Calculated properties

isolated Bi adatom on Ag(111) at an A step (square microfacet) by RPBE (remark: the same calculation in r2SCAN+rVV10 missed its lab check on metal adatoms) => adsorption energy at the step foot, relative to the free atom (negative = bound) -2.558 eV
amorphous In-Ga oxide (In:Ga = 2:1), In atom (bonded to 6 O; 3.16 Å from the defect) at an O vacancy holding one H (charge +1; as H on metal; the missing O was bonded to 2 In and 1 Ga; nearest metals Ga at 1.9 Å, In at 2.3 Å, In at 2.6 Å, In at 3.2 Å and In at 3.4 Å) by r²SCAN (remark: such values missed their lab check, which had only other elements; a learned potential made the glass) => indium-115 quadrupolar coupling C_Q 303 MHz, quadrupolar asymmetry parameter ηQ 0.27
ZnO(101̄0) (wurtzite, clean surface), C atom (in C9H21O3Ti; bonded to H, O and 2 C; C-O 1.44 Å, C-C 1.51 to 1.52 Å; one of 2 alike) of the adsorbed product of the step Ti(OiPr)4 → Ti(OiPr)3* + OiPr*, adsorbed at a surface density of 0.75 × 10¹⁴ per cm² by HSE06 ΔSCF on r2SCAN+rVV10 geometries (remark: not checked against measurements; the product may have lower forms) => core-level C 1s binding-energy shift (relative to C bonded to H, O and 2 C in gaseous Ti(OiPr)4) -0.33 eV
4H-SiC(112̄0) with H on all other sites, reaction H(g) + CH3* → CH4(g) (abstraction by a radical) at a surface Si atom, neighbouring C atom carrying H, lateral cell area 1.07 nm² by RPBE//r2SCAN+rVV10 (remark: r2SCAN+rVV10 missed its lab check on barriers) => Ea from the adsorbed state 0.70 eV, transition-state energy relative to the separated reactants 0.74 eV, Ea,rev (from adsorbed products) 2.18 eV, overall activation energy, largest rise from any state to a later one, with desorption included 0.74 eV
HCHO adsorbed on Ir(100) by rev-vdW-DF2 (remark: this method missed its lab check) => adsorption energy ΔE_ads (exothermic negative) -1.48 eV, formation energy (gas-phase references: CH₄, H₂O, H₂) 0.85 eV
amorphous SiO₂ with 4.1 OH groups/nm², O atom (in C2H7O2Si; bonded to C and Si; accepting an H bond from O) of the adsorbed product of the step O-SiMe(OMe)2* + H2O → O-SiMe(OH)(OMe)* + MeOH (earlier: SiMe(OMe)3 binds at O-H and loses OMe as MeOH), adsorbed at a surface density of 0.69 × 10¹⁴ per cm² by r2SCAN ΔSCF on r2SCAN+rVV10 geometries (remark: its lab check passed, but had no case like this; one small patch, and a learned potential made the glass; the surface is metastable, as it has a lower form; the product may have lower forms) => BE(O 1s) relative to E_vac of the surface prior to adsorption (single-line experimental calibration) 538.24 eV, O 1s BE shift from the substrate signal 0.04 eV, O 1s initial-state shift vs. the substrate line -0.10 eV, final-state (screening) contribution to the O 1s binding energy shift from the substrate line 0.14 eV
one Pt atom on free-standing monolayer 1H-MoS2 with Re in place of one Mo by r2SCAN+rVV10 (remark: this method missed its lab check; a lower state that displaces an atom of the sheet isn't counted) => energy of the lowest-energy site referenced to the adatom on the pristine sheet -0.10 eV
rhodium (100) surface, bare before adsorption, with 3.5 × 10¹⁴ I atoms/cm² adsorbed, reaction HI(g) → I(surface) + 1/2 H2(g), 1.15 nm² slab cell by r2SCAN+rVV10 (remark: this method missed its lab check; its electronic state is in doubt; r2SCAN+rVV10's magnetism here may be an artefact) => integral reaction energy at this coverage, averaged from zero coverage -2.96 eV
bare monoclinic HfO2(001), ordered monolayer of the thiol C7H8S (R-SH → RS* + H*, R = benzyl, H* on a surface anion) by r2SCAN+rVV10 on rev-vdW-DF2 geometries (remark: this kind of calculation missed its lab check; at one density or more, includes a rearrangement of the surface) => grafting density that minimizes the energy per molecule (candidates 2.53 and 3.79) 2.53 molecules/nm²
antipolar orthorhombic (Pbca) HfO2 with Sr on 6.25% of the cation sites and compensating vacancies on 3.12% of the O sites, with the dopants filling adjacent cation planes in turn, normal to the polar phase's c axis, stress-free, Hf30Sr2O62 cell by r2SCAN+rVV10 => effective coordination number of Sr 6.3, mean bond distance of Sr to its bonded neighbours 2.447 Å, effective coordination number of Hf 6.6, mean bond distance of Hf to its bonded neighbours 2.127 Å, effective coordination number of O 3.3, mean bond distance of O to its bonded neighbours 2.129 Å
β-Si3N4(10-10) with 4.5 NH2 and 4.5 NH per nm², etch step (*N)3SiF + HCl(g) → (*N)2SiClF + *NH (HCl breaking the Si-N back bond), 1.32 nm² cell by r2SCAN+rVV10 => interatomic distance between the newly bonded Si and Cl atoms in the product 2.09 Å, interatomic distance between the newly bonded N and H atoms in the product 1.02 Å
monoclinic P21/c ZrO₂ co-doped with Mg (6.25%) and Ta (12.5%) on the cation sublattice, stress-free, Zr₂₆Ta₄Mg₂O₆₄ SQS supercell, one configuration by r2SCAN+rVV10 => Q_Bader(Ta), mean 3.02 e, Q_Bader(Zr), mean 2.68 e, Q_Bader(Mg), mean 1.78 e, Q_Bader(O), mean -1.33 e
amorphous In-Ga-Zn oxide (In:Ga:Zn = 3:2:1), nearest metal to an H on metal at an O vacancy holding two H (charge +2) by LAK on r2SCAN geometries (remark: such values missed their lab check; a learned potential made the glass) => ⁷¹Ga QCC magnitude (C_Q), avg. of 4 sites where the metal is Ga 22.0 MHz, ⁷¹Ga QCC magnitude (C_Q), min. of 4 sites where the metal is Ga 16.6 MHz, ⁷¹Ga QCC magnitude (C_Q), max. of 4 sites where the metal is Ga 33.2 MHz, 1σ dispersion of the absolute quadrupole coupling constant C_Q of gallium-71 over 4 sites occupied by gallium 7.6 MHz
clean (110) surface of In₀.₅Ga₀.₅As, surface In atom (bonded to 3 As, and to F of the adsorbate; 0.5 Å below the adsorbate-free surface's top heavy atom) beside reacted SF6 (split into F3S (with no bond to the surface), F (on In), F (on As) and F (on Ga)), adsorbed at a surface density of 0.69 × 10¹⁴ per cm² by r2SCAN ΔSCF on r2SCAN+rVV10 geometries (remark: its lab check passed, but had no case like this; the alloy is an ordered stand-in; other products may be lower) => In 3d5/2 BE shift from the substrate signal 0.33 eV, In 3d5/2 initial-state shift vs. the substrate line 0.04 eV, final-state (screening) contribution to the In 3d5/2 binding energy shift from the substrate line 0.29 eV
a single Bi adatom on bare α-Al2O3(0001) by HSE06//r2SCAN+rVV10 (remark: the same calculation in r2SCAN+rVV10 missed its lab check on barriers) => surface migration energy by the hopping mechanism, easiest direction 0.422 eV
OH⁻-mediated Si–O bond scission in the SiO₂ model cluster Si(OSiH₃)F₂-OSiH₃ in water, 4 additional explicit water molecules, 1 M etchant, associative mechanism by ωB97M-V/C-PCM//B3LYP-D4 (remark: this method missed its lab check) => maximum Gibbs energy rise from the reactants or any minimum to a later transition state at 25 °C 65.5 kJ mol⁻¹, log10 of the pseudo-first-order Eyring rate constant per bond in s⁻¹ at 25 °C and 1 mol/L etchant 1.3
gas-phase reaction between SiH₂Cl₂ and GeH₂ yielding the insertion product GeH₃SiHCl₂ by transition-state theory with Eckart tunneling on PW6B95-D3(BJ)//ωB97X-D3(BJ) (remark: the same calculation in ωB97M-V missed its lab check on rates; a lower saddle may exist; overstated, as the saddle lies below the reactants; may be far slower at low pressure) => log10 of the high-pressure-limit rate constant (cm³ molecule⁻¹ s⁻¹) at 100 °C -11.1, log10 of the high-pressure-limit rate constant (cm³ molecule⁻¹ s⁻¹) at 200 °C -11.6, log10 of the high-pressure-limit rate constant (cm³ molecule⁻¹ s⁻¹) at 300 °C -11.9, log10 of the high-pressure-limit rate constant (cm³ molecule⁻¹ s⁻¹) at 400 °C -12.1
amorphous oxide of Ga and Zn in the atomic ratio 2:1, Zn atom (bonded to 4 O; 3.93 Å from the defect) at interstitial H (charge -1; as a hydroxyl; nearest metals Zn at 2.3 Å, Ga at 2.4 Å, Ga at 2.5 Å, Ga at 2.7 Å and Ga at 2.8 Å) by r²SCAN (remark: not checked against measurements; a learned potential made the glass; metals trap two of the electrons; includes a lasting rearrangement of the glass; without the cell's charged background, about 0.2 eV higher per unit of positive charge; with the core hole its sign may differ) => Zn 1s XPS binding energy shift (initial-state approximation) referenced to the mean of all Zn sites in the defect-free film 0.48 eV, defect-induced initial-state shift in the Zn 1s binding energy of the same atom -0.11 eV
Si dangling bond (backed by three N) after Br addition, near the SiO₂/Si₃N₄ interface, within non-crystalline Si₃N₄, 6.8 Å from interface no. 1 by TASK (remark: one site in one model; the glass itself may hold the carrier; a lower structure may be missing; the passivant doesn't stay bonded at the defect; the defect moves or rebonds away from this site; a nearby site is lower; a lower state of another sort isn't counted; its rebonding leaves an atom further out short of a bond; the same calculation in HSE06 missed its lab check) => defect level (+2/0) above EV of a-Si₃N₄ 0.24 eV
conversion of surface-bound CH₃OH to surface-bound CH₂OH and one H adatom on Ru(0001) with acac preadsorbed at an areal density of 2.5 nm⁻², 1.59 nm² cell, acac: acetylacetonate by harmonic transition-state theory on RPBE//rev-vdW-DF2 (remark: the barrier may be too high, as the path starts above the reactants' lowest state; the reactant is unbound in this method, so this means little) => decadic logarithm of the forward rate coefficient in s⁻¹ at 200 °C 12.0, decadic logarithm of the forward rate coefficient in s⁻¹ at 300 °C 12.1, decadic logarithm of the forward rate coefficient in s⁻¹ at 400 °C 12.1
fluorine substituting for oxygen in amorphous InGaZnO₄ with a low density of 5.53 g/cm³, O site with Ga–O = 1.85 Å and Zn–O = 1.87, 1.97 Å before defect formation by HISS (remark: a learned potential made the glass; not checked against measurements; one site in one model; may include the glass's own relaxation) => ΔE for filling V_O with ½F₂ (q = +2 → +1, EF = E_CBM, negative if favorable) -5.16 eV
HfSiO4 (space group I41/amd), Y on Hf's site, charge 0, spin 1/2, about C1 symmetry by PBEsol on HSE06 geometries (remark: the defect's images may have set the spin's place) => total net spin on hafnium atoms -0.02 electrons, total net spin on oxygen atoms 1.02 electrons, total net spin on silicon atoms -0.01 electrons, total net spin on yttrium atoms 0.00 electrons
breaking of the Ti-O bond by H₃PO₄(aq) in titanium silicate modeled as the cluster Ti(OH)₃-OSi(OH)₃, 3 extra explicit H2O, [etchant] = 1 M, incoming ligand coordinates to the metal first by PBE0-D3(BJ)/SMD//B3LYP-D4 (remark: this method missed its lab check; the metal has fewer neighbors than in many solids, so may react far more easily than its film; the metal may hold too few waters; ωB97M-V's barriers on metals are below measured ones; forms with a further bridge, which can be much lower, were left out) => maximum Gibbs energy rise from the reactants or any minimum to a later transition state at 25 °C 45.1 kJ mol⁻¹
gaseous SnMe3(CH2tBu), name: trimethyl(neopentyl)tin by G0W0@ωB97X-D3(BJ)//ωB97X-D3(BJ) (remark: not checked against measurements) => binding energy of the occupied level numbered 2 from the HOMO, degenerate sets counted once 9.9 eV, binding energy of the occupied level numbered 3 from the HOMO, degenerate sets counted once 11.5 eV, binding energy of the occupied level numbered 4 from the HOMO, degenerate sets counted once 11.9 eV, binding energy of the occupied level numbered 5 from the HOMO, degenerate sets counted once 13.0 eV, binding energy of the occupied level numbered 6 from the HOMO, degenerate sets counted once 13.6 eV, binding energy of the occupied level numbered 7 from the HOMO, degenerate sets counted once 14.0 eV
surface decomposition of Ti(CH₃)Cl₃* to Ti(CH₃)Cl₂* + Cl* on the Al termination of Al₃Ti(110) by harmonic transition-state theory on optB88-vdW//rev-vdW-DF2 (remark: the same calculation in rev-vdW-DF2 missed its lab check on barriers) => decadic logarithm of the forward rate coefficient in s⁻¹ at 200 °C 7.9, decadic logarithm of the forward rate coefficient in s⁻¹ at 300 °C 8.9, decadic logarithm of the forward rate coefficient in s⁻¹ at 400 °C 9.6, log10 of the reverse reaction rate per site in s⁻¹ at unit coverages and 300 °C 11.4, log10 of the reactive sticking probability at 300 °C 0.0
SiO2 on Si(110), Si atom (bonded to 2 O at 1.61 to 1.62 Å and 2 Si at 2.31 to 2.35 Å; bonded to the added O; 0.9 Å into the Si from the interface) at interstitial O (charge 0; 0.3 Å into the Si from the interface) in a stack by PBEsol ΔSCF on HSE06 geometries (remark: atoms' shifts narrowly missed their lab check; one small model of the interface; the frozen core made Si's shifts 12% too large in test molecules) => ΔBE (Si 2p, same atom, with defect minus without) 0.53 eV, initial-state Si 2p binding energy shift relative to the same atom in the defect-free structure 0.14 eV, contribution of final-state screening to the silicon 2p XPS shift compared with the same atom without the defect 0.39 eV
wurtzite AlN (space group P63mc), B on Al's site next to Y on Al's site, charge -1, Cs symmetry, local vibrational mode: the 2nd highest of 3, mostly of atoms other than the defect's B, in a phonon gap by RPBE at r2SCAN's lattice (remark: its lab check passed, but had no case like this) => ω_harm 602 cm⁻¹
amorphous oxide of Ga and Zn in the atomic ratio 1:5, nearest metal to an H on metal at an O vacancy holding two H (charge 0) by HSE06 on r2SCAN geometries (remark: such values missed their lab check; a learned potential made the glass; most sites include a lasting rearrangement of the glass) => ⁷¹Ga QCC magnitude (C_Q), max. of 6 sites where the metal is Ga 23.4 MHz, 1σ dispersion of the absolute quadrupole coupling constant C_Q of gallium-71 over 6 sites occupied by gallium 6.9 MHz
hydrogenated amorphous silicon carbide (SiC:H) with 42% H (modelled as Si40C44H60), reaction Si-Si + CH3OH → Si-OCH3 + H-Si of one molecule with one Si-Si bond, at one 2.4 Å bond picked for a low transition state and for a low product, with the attacked Si bonded to 3 C and 1 Si, and the leaving Si to 3 C and 1 Si at angles of 96°, 101° and 118° to the bond, at the transition state by r2SCAN+rVV10 (remark: the glass is a bond-switching model) => Bader charge on the attacked Si atom 2.64 e, Bader charge q(Si) of the leaving atom 2.25 e, Bader charge of the oxygen from the molecule -1.23 e, partial charge (Bader) on the transferred H -0.16 e
atomic zirconium at the coherent boundary between (111)-oriented Cu and two-layer h-BN, solute coverage 1 atom per 0.66 nm², 1:1 coincidence cell, 0° rotation, BN strained 0.7% and 0.7% by r2SCAN+rVV10 (remark: not checked against measurements; an idealized interface, with no sites tried inside the BN) => solute segregation energy to the free Cu fracture surface relative to a substitutional site in bulk Cu (negative if bound) -0.42 eV
an O vacancy near the interface of Al2SiO5 on GaN(0001), 3.3 Å into the amorphous Al2SiO5 from interface 1, the Ga face, (0001), of GaN against Al2SiO5, at a site bonded to 2 Al + 1 Si by HSE06 (remark: one site in one model) => total spin magnetisation in charge state +2 0.00 μ_B, minimum Al–Al distance across the vacancy (q = +2) 3.61 Å
amorphous InGaZnO_x (In/Ga/Zn molar ratio 5/1/6), O atom (bonded to 3 In and 1 Zn; 3.82 Å from the defect) at an O vacancy (charge 0; the missing O was bonded to 3 In; nearest metals In at 1.5 Å, In at 2.2 Å, In at 2.6 Å, In at 3.5 Å and Zn at 3.5 Å) by LAK on r2SCAN geometries (remark: such values missed their lab check; a learned potential made the glass; includes a lasting rearrangement of the glass) => ¹⁷O quadrupolar coupling constant C_Q 2.98 MHz